Simulation summary

VMoCo2Ni2 (C2) was studied in PBE+D2 (remark: doubtful: it includes the strain energy of another functional's geometry), where its formation energy referenced to the C2/m phases of VMoNi4 and VMoCo4 equals 10.55 meV atom⁻¹.